Task: estimate the binary-encounter-Bethe (BEB) theory on Hartree-Fock orbitals with an ωB97M-V threshold result for gaseous HfBr(NMe2) (name: bromo(dimethylamido)hafnium) (remark: not checked against measurements; Hartree-Fock's electronic state may differ from DFT's; the spin-orbit correction may lower a closed shell slightly too much).
Answer: total electron-impact ionization cross section at 50 eV 16.3 Å², total electron-impact ionization cross section at 70 eV 16.7 Å², total electron-impact ionization cross section at 100 eV 15.8 Å², total electron-impact ionization cross section at 200 eV 12.2 Å², total electron-impact ionization cross section at 500 eV 7.00 Å² and total electron-impact ionization cross section at 1000 eV 4.21 Å²

Q: What does binary-encounter-Bethe (BEB) theory on Hartree-Fock orbitals with an ωB97M-V threshold give for gaseous Mo(allyl)3 (name: tris(allyl)molybdenum) (remark: not checked against measurements; Hartree-Fock's electronic state may differ from DFT's)?
A: The total electron-impact ionization cross section at 50 eV is 26.6 Å², the total electron-impact ionization cross section at 70 eV is 28.0 Å², the total electron-impact ionization cross section at 100 eV is 27.0 Å², the total electron-impact ionization cross section at 200 eV is 21.3 Å², the total electron-impact ionization cross section at 500 eV is 12.4 Å² and the total electron-impact ionization cross section at 1000 eV is 7.51 Å².

Task: estimate the binary-encounter-Bethe (BEB) theory on Hartree-Fock orbitals with an ωB97M-V threshold result for gaseous AlMe(NMe2)2 (name: bis(dimethylamido)(methyl)aluminium) (remark: not checked against measurements).
Answer: total electron-impact ionization cross section at 50 eV 20.2 Å², total electron-impact ionization cross section at 70 eV 21.4 Å², total electron-impact ionization cross section at 100 eV 20.8 Å², total electron-impact ionization cross section at 200 eV 16.4 Å², total electron-impact ionization cross section at 500 eV 9.56 Å² and total electron-impact ionization cross section at 1000 eV 5.78 Å²

Task: estimate the binary-encounter-Bethe (BEB) theory on Hartree-Fock orbitals with an ωB97M-V threshold result for gaseous Sn(iPr)(NMe2)3 (name: tris(dimethylamido)(isopropyl)tin) (remark: not checked against measurements).
Answer: total electron-impact ionization cross section at 50 eV 33.4 Å², total electron-impact ionization cross section at 70 eV 35.5 Å², total electron-impact ionization cross section at 100 eV 34.5 Å², total electron-impact ionization cross section at 200 eV 27.2 Å², total electron-impact ionization cross section at 500 eV 15.9 Å² and total electron-impact ionization cross section at 1000 eV 9.61 Å²

Task: estimate the binary-encounter-Bethe (BEB) theory on Hartree-Fock orbitals with an ωB97M-V threshold result for gaseous GaMe(tBu) (name: (tert-butyl)(methyl)gallium) (remark: not checked against measurements).
Answer: total electron-impact ionization cross section at 50 eV 16.3 Å², total electron-impact ionization cross section at 70 eV 17.2 Å², total electron-impact ionization cross section at 100 eV 16.6 Å², total electron-impact ionization cross section at 200 eV 13.2 Å², total electron-impact ionization cross section at 500 eV 7.84 Å² and total electron-impact ionization cross section at 1000 eV 4.82 Å²

Task: estimate the binary-encounter-Bethe (BEB) theory on Hartree-Fock orbitals with an ωB97M-V threshold result for gaseous Ru(CO)3(PH3) (name: tricarbonyl(phosphine)ruthenium) (remark: not checked against measurements; Hartree-Fock's electronic state may differ from DFT's).
Answer: total electron-impact ionization cross section at 50 eV 16.2 Å², total electron-impact ionization cross section at 70 eV 17.5 Å², total electron-impact ionization cross section at 100 eV 17.5 Å², total electron-impact ionization cross section at 200 eV 14.5 Å², total electron-impact ionization cross section at 500 eV 8.82 Å² and total electron-impact ionization cross section at 1000 eV 5.43 Å²

Task: estimate the binary-encounter-Bethe (BEB) theory on Hartree-Fock orbitals with an ωB97M-V threshold result for gaseous HfCl(OEt) (name: chloro(ethoxo)hafnium) (remark: not checked against measurements; Hartree-Fock's electronic state may differ from DFT's; the spin-orbit correction may lower a closed shell slightly too much).
Answer: total electron-impact ionization cross section at 50 eV 13.9 Å², total electron-impact ionization cross section at 70 eV 14.5 Å², total electron-impact ionization cross section at 100 eV 14.0 Å², total electron-impact ionization cross section at 200 eV 11.1 Å², total electron-impact ionization cross section at 500 eV 6.48 Å² and total electron-impact ionization cross section at 1000 eV 3.93 Å²

Q: What does binary-encounter-Bethe (BEB) theory on Hartree-Fock orbitals with an ωB97M-V threshold give for gaseous Sb(NMe2)2 (name: bis(dimethylamido)antimony) (remark: not checked against measurements)?
A: The total electron-impact ionization cross section at 50 eV is 19.2 Å², the total electron-impact ionization cross section at 70 eV is 20.1 Å², the total electron-impact ionization cross section at 100 eV is 19.4 Å², the total electron-impact ionization cross section at 200 eV is 15.1 Å², the total electron-impact ionization cross section at 500 eV is 8.76 Å² and the total electron-impact ionization cross section at 1000 eV is 5.28 Å².

Task: estimate the binary-encounter-Bethe (BEB) theory on Hartree-Fock orbitals with an ωB97M-V threshold result for gaseous ZnH(NiPr2) (name: (diisopropylamido)hydridozinc) (remark: not checked against measurements).
Answer: total electron-impact ionization cross section at 50 eV 19.6 Å², total electron-impact ionization cross section at 70 eV 21.0 Å², total electron-impact ionization cross section at 100 eV 20.7 Å², total electron-impact ionization cross section at 200 eV 16.8 Å², total electron-impact ionization cross section at 500 eV 10.2 Å² and total electron-impact ionization cross section at 1000 eV 6.29 Å²

Q: What does binary-encounter-Bethe (BEB) theory on Hartree-Fock orbitals with an ωB97M-V threshold give for gaseous AlMe(OSiH3) (name: methyl(siloxo)aluminium) (remark: not checked against measurements)?
A: The total electron-impact ionization cross section at 50 eV is 11.0 Å², the total electron-impact ionization cross section at 70 eV is 11.4 Å², the total electron-impact ionization cross section at 100 eV is 10.9 Å², the total electron-impact ionization cross section at 200 eV is 8.40 Å², the total electron-impact ionization cross section at 500 eV is 4.83 Å² and the total electron-impact ionization cross section at 1000 eV is 2.90 Å².

Task: estimate the binary-encounter-Bethe (BEB) theory on Hartree-Fock orbitals with an ωB97M-V threshold result for gaseous Ru(CO)(PF3) (name: carbonyl(trifluorophosphine)ruthenium) (remark: not checked against measurements; Hartree-Fock's electronic state may differ from DFT's; a ground state's spin is unsure).
Answer: total electron-impact ionization cross section at 50 eV 12.1 Å², total electron-impact ionization cross section at 70 eV 13.4 Å², total electron-impact ionization cross section at 100 eV 13.7 Å², total electron-impact ionization cross section at 200 eV 11.9 Å², total electron-impact ionization cross section at 500 eV 7.53 Å² and total electron-impact ionization cross section at 1000 eV 4.71 Å²

Q: What does binary-encounter-Bethe (BEB) theory on Hartree-Fock orbitals with an ωB97M-V threshold give for gaseous MoCpMe(CO) (name: carbonyl(cyclopentadienyl)(methyl)molybdenum) (remark: not checked against measurements; Hartree-Fock's electronic state may differ from DFT's; a ground state's spin is unsure)?
A: The total electron-impact ionization cross section at 50 eV is 19.8 Å², the total electron-impact ionization cross section at 70 eV is 21.1 Å², the total electron-impact ionization cross section at 100 eV is 20.7 Å², the total electron-impact ionization cross section at 200 eV is 16.6 Å², the total electron-impact ionization cross section at 500 eV is 9.84 Å² and the total electron-impact ionization cross section at 1000 eV is 5.99 Å².

Task: estimate the binary-encounter-Bethe (BEB) theory on Hartree-Fock orbitals with an ωB97M-V threshold result for gaseous Mn(allyl) (name: (allyl)manganese) (remark: not checked against measurements; Hartree-Fock's electronic state may differ from DFT's).
Answer: total electron-impact ionization cross section at 50 eV 11.0 Å², total electron-impact ionization cross section at 70 eV 11.3 Å², total electron-impact ionization cross section at 100 eV 10.9 Å², total electron-impact ionization cross section at 200 eV 8.66 Å², total electron-impact ionization cross section at 500 eV 5.18 Å² and total electron-impact ionization cross section at 1000 eV 3.18 Å²

Q: What does binary-encounter-Bethe (BEB) theory on Hartree-Fock orbitals with an ωB97M-V threshold give for gaseous TaCl2(OH) (name: dichloro(hydroxo)tantalum) (remark: not checked against measurements; Hartree-Fock's electronic state may differ from DFT's; a ground state's spin is unsure; spin-contaminated)?
A: The total electron-impact ionization cross section at 50 eV is 12.2 Å², the total electron-impact ionization cross section at 70 eV is 12.8 Å², the total electron-impact ionization cross section at 100 eV is 12.3 Å², the total electron-impact ionization cross section at 200 eV is 9.72 Å², the total electron-impact ionization cross section at 500 eV is 5.70 Å² and the total electron-impact ionization cross section at 1000 eV is 3.45 Å².

Q: What does binary-encounter-Bethe (BEB) theory on Hartree-Fock orbitals with an ωB97M-V threshold give for gaseous ZnEt2(PMe3) (name: diethyl(trimethylphosphine)zinc) (remark: not checked against measurements)?
A: The total electron-impact ionization cross section at 50 eV is 25.1 Å², the total electron-impact ionization cross section at 70 eV is 26.5 Å², the total electron-impact ionization cross section at 100 eV is 25.7 Å², the total electron-impact ionization cross section at 200 eV is 20.5 Å², the total electron-impact ionization cross section at 500 eV is 12.2 Å² and the total electron-impact ionization cross section at 1000 eV is 7.52 Å².

Q: What does binary-encounter-Bethe (BEB) theory on Hartree-Fock orbitals with an ωB97M-V threshold give for gaseous TeMe2 (name: dimethyltellurium) (remark: not checked against measurements)?
A: The total electron-impact ionization cross section at 50 eV is 11.4 Å², the total electron-impact ionization cross section at 70 eV is 11.4 Å², the total electron-impact ionization cross section at 100 eV is 10.7 Å², the total electron-impact ionization cross section at 200 eV is 7.99 Å², the total electron-impact ionization cross section at 500 eV is 4.48 Å² and the total electron-impact ionization cross section at 1000 eV is 2.67 Å².